Computed values

Within HSE06 on r²SCAN geometries, a Ga atom (bonded to 4 O; 3.64 Å from the defect) at an O vacancy (charge +2; the missing O was bonded to 2 Ga and 1 Zn; nearest metals Zn at 1.7 Å, Ga at 2.6 Å, Ga at 2.8 Å, Ga at 3.6 Å and Ga at 3.7 Å) in low-density a-InGaZnO4 model with ρ = 5.24 g·cm⁻³ (remark: such values missed their lab check; a learned potential made the glass; includes a lasting rearrangement of the glass) is found to have a nuclear quadrupole coupling constant C_Q of ⁷¹Ga of -18.8 MHz.